{"compound": "GeO4Si", "space_group": "#65", "system": "substitutional nitrogen impurity at the oxygen site (next to 2 Ge and 1 Si), 1 of 16 replaced", "method": "HSE06@PBE", "calculated E_gap (HOMO-LUMO) [eV]": 2.651, "total magnetization of the cell [μ_B]": 1, "maximum local spin moment [μ_B]": 0.289}
{"compound": "2H delafossite CuGaO2", "system": "neutral hydrogen in an interstitial position, calculated in a cell of 32 atoms", "method": "DFT (PBEsol)", "calculated E_gap (HOMO-LUMO) [eV]": 0.000}
{"compound": "MoSe2Te2W", "space_group": "#156", "system": "substitutional phosphorus impurity at the selenium site (next to 3 W), 12.5% P-doped", "method": "hybrid DFT (HSE06)", "calculated E_gap (HOMO-LUMO) [eV]": 0.000}
{"compound": "CuP2YZn", "space_group": "#156", "system": "neutral copper-site vacancy, calculated in a cell of 30 atoms", "method": "DFT (PBEsol)", "calculated E_gap (HOMO-LUMO) [eV]": 0.000}
{"compound": "Ge9Si", "space_group": "#160", "system": "substitutional indium impurity at the silicon site, 1 of 4 replaced", "method": "DFT (PBE)", "calculated E_gap (HOMO-LUMO) [eV]": 0.000}
{"compound": "GaAl3N4", "space_group": "Pm", "system": "neutral N interstitial, 32-atom cell", "method": "HSE06@PBE", "calculated E_gap (HOMO-LUMO) [eV]": 1.880, "total magnetization of the cell [μ_B]": 1, "maximum local spin moment [μ_B]": 0.215}
{"compound": "N2ScY", "space_group": "#12", "method": "DFT (PBE)", "calculated E_gap (HOMO-LUMO) [eV]": 0.124}
{"compound": "galaxite (Al2MnO4)", "system": "substitutional iron impurity at the manganese site, 1 of 8 replaced", "method": "HSEsol", "calculated E_gap (HOMO-LUMO) [eV]": 3.363, "total magnetization of the cell [μ_B]": 1, "maximum local spin moment [μ_B]": 4.489}